DFT results

According to LAK, Mn1 Pb1 Pd2 (Fm-3m, no. 225) (+2.4% biaxial strain in the (001) plane, other dimensions held) has a net magnetic moment μ of 1.1 μ_B/atom.

According to PBEsol+SOC, NbCo5 (Cmmm) has a net magnetic moment μ of 0.8 μ_B/atom.

At the HSE12 level, Co1 Mn1 (Pm-3m, no. 221) shows a net magnetic moment μ of 2.9 μ_B/atom.

According to DFT-PBEsol, Ba1 H1 O2 V1 (P4/mmm, no. 123) has a net magnetic moment μ of 0.4 μ_B/atom.